* Cu5 Si2 (C2/m): r2SCAN atomic volume 11.7 Å³ per atom